Computed values

Q: What does DFT (PBEsol) give for orthorhombic Zr$_2$PtPdSi$_2$ (space group Pmn2$_1$)?
A: The formation enthalpy is -1.17 eV/atom.

Q: What does SG4 give for LaHfRh2 (space group P4/mmm)?
A: The formation enthalpy is -0.72 eV/atom.

Q: What does TPSS give for rhombohedral CsIrS2 (space group R-3m)?
A: The formation enthalpy is -0.29 eV/atom.

Q: What does BLYP give for tetragonal NaAgZnSnS$_4$ (space group I$\bar{4}$)?
A: The formation enthalpy is -0.65 eV/atom.

Q: What does DFT-LDA give for Ti4Mo3Ir (space group Pmmm) (remark: doubtful: it includes the strain energy of another functional's geometry)?
A: The formation enthalpy is -0.36 eV/atom.

Task: estimate the r2SCAN meta-GGA result for tetragonal Nb$_2$TaRh (space group P4/mmm).
Answer: formation enthalpy -0.24 eV/atom

Task: estimate the DFT-LDA result for orthorhombic YNi$_3$Si$_2$ (space group Cmmm) (remark: doubtful: it includes the strain energy of another functional's geometry).
Answer: formation enthalpy -0.77 eV/atom

Task: estimate the r²SCAN+D3(BJ) result for monoclinic MgCdTeS (space group Cm) (remark: doubtful: it includes the strain energy of another functional's geometry).
Answer: formation enthalpy -1.02 eV/atom

Task: estimate the DFT (PBEsol) result for cubic VInF$_3$ (space group Pm$\bar{3}$m).
Answer: formation enthalpy -2.06 eV/atom

Task: estimate the HSE06 hybrid DFT result for tetragonal BaCaSb$_2$N$_2$ (space group P$\bar{4}$m2) (remark: doubtful: it includes the strain energy of another functional's geometry).
Answer: formation enthalpy -0.20 eV/atom

Task: estimate the PET-OMat-S (machine-learned potential) result for NbSi3CGe3 (space group R3m).
Answer: formation enthalpy 0.23 eV/atom

Task: estimate the r²SCAN+rVV10 result for trigonal ZrPtSe$_3$Te (space group P3m1).
Answer: formation enthalpy -0.98 eV/atom